Calculations on V_O–2H complex near the interface of a-Al$_{2}$O$_{3}$ on a-SiO$_{2}$ (1.2 angstroms inside the Al$_{2}$O$_{3}$ (amorphous) from interface 1) with DFT (r2SCAN) (remark: one site in one model; a nearby site is lower; a lower state of another sort isn't counted; not checked against measurements) yield an E$_{B}$ (bound if positive) relative to 2 separate interstitial H atoms at 2.1 Å in a-Al$_{2}$O$_{3}$, for E$_{F}$ = E$_{CBM}$(a-Al$_{2}$O$_{3}$) of -0.23 eV.